Computed values

Compound; Symmetry; Method; Result
AlCu2LaSi; P4/nmm; r2SCAN meta-GGA; calculated energy gap 0.0 eV
Ga4CaSr2; Immm; r2SCAN meta-GGA; "nearest-neighbour Ga–Ga distance 2.44 Å; first-neighbor distance r(Sr–Ga) 3.26 Å; first-neighbor distance r(Ca–Ga) 3.38 Å"